Computed values

- the gas-phase dissociation Ti(CH2tBu)Cl3 → Ti(CH2tBu)Cl2 + Cl: ωB97M-V//ωB97X-D3(BJ) (remark: not checked against measurements) bond dissociation energy at 0 K 4.05 eV
- ordered Ga₀.₈₇₅Al₀.₁₂₅As [F4̄3m], interstitial P (Pᵢ), ordered phase of the alloy: r2SCAN Bader charge of the P atom (defect charge +1) -0.43 e, Bader charge of the P atom (defect charge 0) -0.89 e, Bader charge of the P atom (defect charge -1) -1.02 e